Calculated properties

Within rev-vdW-DF2//r2SCAN+rVV10, H2O adsorbed on α-quartz SiO2(10-10) with 7.6 vicinal silanols per nm² (coverage 0.76 per nm², intact) (remark: the same calculation in r2SCAN+rVV10 missed its lab check) is found to have an E_ads (negative for stable adsorption) of -0.60 eV.
benzaldehyde adsorbed on Si(100)-(2×1), with one Cl on each dimer atom (coverage 0.85 per nm², intact) was studied in HSE06-D3//r2SCAN+rVV10 (remark: not checked against measurements; at best metastable, as a reacted form is lower in r2SCAN+rVV10), where its E_ads (negative for stable adsorption) equals -0.43 eV.
ZrCl4 adsorbed on amorphous Al2O3 with 7.2 F per nm² (coverage 0.90 per nm², intact) was studied in ωB97M-V//r2SCAN+rVV10 (remark: not checked against measurements; one small patch, and a learned potential made the glass; the surface is metastable, as it has a lower form; a bond of the surface opens), where its E_ads (negative for stable adsorption) equals -1.76 eV.
Within RPA+rSE@PBEsol//r2SCAN+rVV10, CH4 adsorbed on bare monoclinic HfO2(-111) (coverage 0.76 per nm², intact) (remark: not checked against measurements) is found to have an E_ads (negative for stable adsorption) of -0.29 eV.